DFT results

According to rev-vdW-DF2, the reaction Ru(EtCp)(dmpd)* → Ru(dmpd)* + (EtCp)* on Ru(10-15) precovered with 11.8 H per nm² (1.69 nm² cell, dmpd: 2,4-dimethylpentadienyl) (remark: the barrier may be far too high, as the path may not begin at the reactant's lowest pose; DFT didn't follow the whole path) has a d_TS(Ru-C), breaking bond of 2.60 Å, an imaginary frequency of the transition state (magnitude, rigid slab) of 95 1/cm, a Bader charge on the adsorbate in the transition state (net) of -0.24 e and a ZPE correction to the forward barrier of -0.13 eV.